DFT-HSE06 run on zinc-blende boron nitride, C(N), in its lowest form at each charge (remark: not checked against measurements) finished: P_min (q = 0), lowest principal value of the elastic dipole tensor P_ij (P > 0 for expansion) = 3.1 eV, median of the three elastic dipole tensor eigenvalues for the defect with charge 0 (positive when the crystal tends to expand) = 6.7 eV, largest eigenvalue of the defect force-dipole tensor at charge 0 (positive when the defect expands the lattice) = 6.7 eV
DD-r²SCAN run on 2H-aluminium nitride, O(N)–O(N) pair, in its lowest form at each charge (remark: the pair may not be bound; not checked against measurements) finished: algebraically smallest eigenvalue of P_ij, the elastic dipole tensor, in the +2 charge state with E_F at the valence-band edge (positive if the crystal expands) = -8.5 eV, second-largest principal value of the elastic dipole tensor P_ij at q = +2 with the Fermi level at the valence band edge (positive sign for expansion) = -7.8 eV, maximum principal elastic dipole, charge +2, E_F − E_VBM = 0 (positive for expansion) = 8.9 eV
DD-r²SCAN run on sapphire (aluminum(III) oxide), N(O)–Cu(i) pair, in its lowest form at each charge (remark: the supercell may bias an open shell's anisotropy; not checked against measurements) finished: algebraically smallest eigenvalue of P_ij, the elastic dipole tensor, in the +2 charge state with E_F at the valence-band edge (positive if the crystal expands) = 9.9 eV, second-largest principal value of the elastic dipole tensor P_ij at q = +2 with the Fermi level at the valence band edge (positive sign for expansion) = 10.7 eV, maximum principal elastic dipole, charge +2, E_F − E_VBM = 0 (positive for expansion) = 43.3 eV
DFT-HSE06 run on β-trisilicon tetranitride, Hg(Si), in its lowest form at each charge (remark: the supercell may bias an open shell's anisotropy; not checked against measurements) finished: P_min (q = 0), lowest principal value of the elastic dipole tensor P_ij (P > 0 for expansion) = 17.1 eV, median of the three elastic dipole tensor eigenvalues for the defect with charge 0 (positive when the crystal tends to expand) = 27.9 eV, largest eigenvalue of the defect force-dipole tensor at charge 0 (positive when the defect expands the lattice) = 31.5 eV
HSEsol run on hafnon (hafnium(IV) silicate), Y(Hf), in its lowest form at each charge (remark: not checked against measurements) finished: algebraically smallest eigenvalue of P_ij, the elastic dipole tensor, in the -1 charge state with E_F at the valence-band edge (positive if the crystal expands) = 13.1 eV, second-largest principal value of the elastic dipole tensor P_ij at q = -1 with the Fermi level at the valence band edge (positive sign for expansion) = 13.1 eV, maximum principal elastic dipole, charge -1, E_F − E_VBM = 0 (positive for expansion) = 13.5 eV
DFT-r2SCAN run on 3C-carborundum in F-43m, cubic, V(Si), in its lowest form at each charge (remark: the same atoms are lower as another defect; not checked against measurements) finished: algebraically smallest eigenvalue of P_ij, the elastic dipole tensor, in the +1 charge state with E_F at the valence-band edge (positive if the crystal expands) = 2.1 eV, second-largest principal value of the elastic dipole tensor P_ij at q = +1 with the Fermi level at the valence band edge (positive sign for expansion) = 4.1 eV, maximum principal elastic dipole, charge +1, E_F − E_VBM = 0 (positive for expansion) = 7.7 eV
DD-r²SCAN run on diamond-cubic germanium in Fd-3m, cubic, N(Ge)–F(i) pair, in its lowest form at each charge finished: P_min (q = 0), lowest principal value of the elastic dipole tensor P_ij (P > 0 for expansion) = -12.0 eV, median of the three elastic dipole tensor eigenvalues for the defect with charge 0 (positive when the crystal tends to expand) = -10.8 eV, largest eigenvalue of the defect force-dipole tensor at charge 0 (positive when the defect expands the lattice) = 13.2 eV
DFT-HSE06 run on zinc-blende InP in F-43m, interstitial H, in its lowest form at each charge finished: algebraically smallest eigenvalue of P_ij, the elastic dipole tensor, in the -1 charge state with E_F at the valence-band edge (positive if the crystal expands) = -0.8 eV, second-largest principal value of the elastic dipole tensor P_ij at q = -1 with the Fermi level at the valence band edge (positive sign for expansion) = 1.0 eV, maximum principal elastic dipole, charge -1, E_F − E_VBM = 0 (positive for expansion) = 1.0 eV
DD-r²SCAN run on hexagonal lanthanum sesquioxide in P-3m1, trigonal, Al(La), in its lowest form at each charge (remark: the supercell may bias an open shell's anisotropy; not checked against measurements) finished: algebraically smallest eigenvalue of P_ij, the elastic dipole tensor, in the +1 charge state with E_F at the valence-band edge (positive if the crystal expands) = -11.8 eV, second-largest principal value of the elastic dipole tensor P_ij at q = +1 with the Fermi level at the valence band edge (positive sign for expansion) = -9.4 eV, maximum principal elastic dipole, charge +1, E_F − E_VBM = 0 (positive for expansion) = 1.9 eV
DFT-HSE06 run on rutile germanium(IV) oxide, Ag(Ge), in its lowest form at each charge (remark: the supercell may bias an open shell's anisotropy; not checked against measurements) finished: algebraically smallest eigenvalue of P_ij, the elastic dipole tensor, in the -1 charge state with E_F at the valence-band edge (positive if the crystal expands) = 10.4 eV, second-largest principal value of the elastic dipole tensor P_ij at q = -1 with the Fermi level at the valence band edge (positive sign for expansion) = 17.4 eV, maximum principal elastic dipole, charge -1, E_F − E_VBM = 0 (positive for expansion) = 20.9 eV
DFT-HSE06 run on periclase (magnesium monoxide), V(O)–V(O) pair, in its lowest form at each charge (remark: not checked against measurements) finished: P_min (q = 0), lowest principal value of the elastic dipole tensor P_ij (P > 0 for expansion) = 4.2 eV, median of the three elastic dipole tensor eigenvalues for the defect with charge 0 (positive when the crystal tends to expand) = 4.2 eV, largest eigenvalue of the defect force-dipole tensor at charge 0 (positive when the defect expands the lattice) = 4.5 eV
DFT-HSE06 run on InGaZnO4 in P2/m, interstitial H next to interstitial O, with its cations ordered, in its lowest form at each charge (remark: the pair may not be bound; the supercell may bias an open shell's anisotropy; not checked against measurements) finished: algebraically smallest eigenvalue of P_ij, the elastic dipole tensor, in the +2 charge state with E_F at the valence-band edge (positive if the crystal expands) = 10.7 eV, second-largest principal value of the elastic dipole tensor P_ij at q = +2 with the Fermi level at the valence band edge (positive sign for expansion) = 14.3 eV, maximum principal elastic dipole, charge +2, E_F − E_VBM = 0 (positive for expansion) = 37.5 eV